| Compound | Space group | System | Theory | Result |
|---|---|---|---|---|
| ScCo4Si | P-6m2 | +2.4% biaxial strain in the (0001) plane, other dimensions held | DFT-PBE | mean distance to the nearest neighbour 2.464 Å; shortest distance from Co to its first shell of neighbours 2.379 Å; longest distance from Co to its first shell of neighbours 2.504 Å |
| Sc<sub>2</sub>AlN<sub>3</sub> | Immm, orthorhombic | +6.75% shear deformation between [001] and [100] | PET-OMAD-S (machine-learned potential) | energy relative to the unstrained cell 19.91 meV/atom; shear stress 9.352 GPa |